Computed values

Q: What does r2SCAN give for the (100) surface of CaIn2O4 (Fd-3m) (ending in half a plane of Ca over 2 O)?
A: The energy of filled surface states above the top of the valence band is 0.35 eV and the scalar surface stress ½ Tr f (positive if tensile) is 1.3 N/m.